Ni2GeSi (Pmc21) was studied in PBEsol, where its formation energy from the elements equals -0.46 eV atom⁻¹.
rhombohedral Sb ((0001) plane strained biaxially by +2.25%, remaining dimensions unchanged) was studied in PW91 (remark: doubtful), where its near-Fermi-level density of states (DOS, window half-width ≈ 0.2 eV) equals 0.066 states/eV per atom.
Within r²SCAN, Bi3Al2In (P3m1) is found to have a lowest optical-branch frequency at the BZ center (negative for an imaginary mode) of 27.94 cm^-1.
CuAg2Co (P-6m2) was studied in PET-OMat-S (machine-learned potential), where its V/N equals 14.7 Å3/atom.
SrCaZr2O6 (Imm2) was studied in PBEsol (remark: doubtful: it includes the strain energy of another functional's geometry), where its formation energy from the elements equals -3.37 eV atom⁻¹.
ZnAsS (Pnma) was studied in PET-OMat-S (machine-learned potential), where its bulk modulus B0 equals 42 GPa.
Within PBEsol, a free-standing 2D crystal of ReVTe4 is found to have a hole conductivity effective mass (directional harmonic mean) of 1.122 m₀.
Within PBE, wurtzite BP (P63mc) ((0001) plane strained biaxially by -1%) is found to have a lowest optical-branch frequency at the BZ center (negative for an imaginary mode) of 216.6 cm^-1 and a mean electronic dielectric constant ε∞ of 9.116. Measurements on unstrained BP (zinc-blende, F-43m) find an electronic permittivity of 8.2.
Within GFN1-xTB (tight binding), fcc Ru is found to have a bulk modulus B0 of 214 GPa. In experiments on Ru (P63/mmc), the bulk modulus is 320.8 GPa (298 K, isothermal).
Sn2CSi5 (Cmm2) was studied in PBEsol, where its V/N equals 20.2 Å3/atom.
Tl2SiF6 (Fm-3m) was studied in r²SCAN, where its average electron effective mass equals 0.54 m₀.
Fe2La2SrO7 (I4mm) was studied in PBE+U, where its unit-cell parameter a equals 3.932 Å and its lattice parameter c equals 20.49 Å.
Co5Cu (P-6m2) (+3% biaxial strain in the (0001) plane, other dimensions held) was studied in MEAM (force field), where its energy relative to the unstrained structure equals 26.07 meV/atom and its mean in-plane stress (negative in compression) equals 11.39 GPa.
Within LAK, ScGa2AlO6 (Cm) (+0.75% biaxial strain in the (100) plane) (remark: doubtful) is found to have a hole conductivity effective mass (directional harmonic mean) of 2.487 m₀.
Within PBEsol, Sb2FeGaO6 (R3) (-2% biaxial strain in the (0001) plane) (remark: doubtful: the k-points may have missed a band edge, or a crossing of bands) is found to have a hole conductivity effective mass (directional harmonic mean) of 2.142 m₀.
Within r²SCAN, FeAl3La4O12 (Im-3m) ((001) plane strained biaxially by +2.4%, remaining dimensions unchanged) is found to have a largest local magnetic moment (spin contribution) of 4.103 Bohr magnetons, an energy relative to the unstrained structure of -39.21 meV/atom and a mean in-plane stress (negative in compression) of 6.374 GPa.